{"compound": "Si(100)-(2×1), with one F on each dimer atom", "system": "etch step (*Si)2(*SiF)CF + F2(g) → (*Si)(*SiF)CF2 + *SiF (F2 breaking the C-Si back bond; C in place of the reacting Si atom), 1.18 nm² cell", "method": "r²SCAN+rVV10", "length of the new carbon–fluorine bond in the reaction product [Å]": 1.35, "length of the new silicon–fluorine bond in the reaction product [Å]": 1.63}